Q: What does r2SCAN give for intermetallic La4Ag3Ga (space group #123)?
A: The avg. Bader vol. (La) is 25.0 Å3, the avg. Bader vol. (Ag) is 30.3 Å3 and the avg. Bader vol. (Ga) is 29.4 Å3.

Task: estimate the r2SCAN result for N7P3Pu2 (space group #18).
Answer: avg. Bader vol. (Pu) 17.8 Å3, avg. Bader vol. (P) 3.6 Å3 and avg. Bader vol. (N) 13.9 Å3

Q: What does r2SCAN give for TiTaNbMo (space group Imm2)?
A: The avg. Bader vol. (Ti) is 11.3 Å3, the avg. Bader vol. (Ta) is 19.0 Å3, the avg. Bader vol. (Nb) is 17.9 Å3 and the avg. Bader vol. (Mo) is 19.9 Å3.

Task: estimate the r2SCAN+rVV10 result for Na2Sc2PaSe6 (sodium scandium protactinium selenide) (space group #12).
Answer: avg. Bader vol. (Na) 9.5 Å3, avg. Bader vol. (Sc) 10.9 Å3, avg. Bader vol. (Pa) 20.9 Å3 and avg. Bader vol. (Se) 36.8 Å3